| Formula | Case | Functional | Lowest optical-branch frequency at the BZ center (negative for an imaginary mode) [cm^-1] |
|---|---|---|---|
| α-GaN | biaxially strained by +3% in the (10-10) plane | WC | 132.6 |